Computed values

stack of 3 MoS2 monolayers arranged AbA, BcB, CaC from bottom to top, stacking written from the bottom layer up, anion sites capitalized
functional: rev-vdW-DF2
remark: not checked against measurements; this method probably binds layers somewhat too strongly
interlayer adhesion energy per interface: 22.62 meV/Å²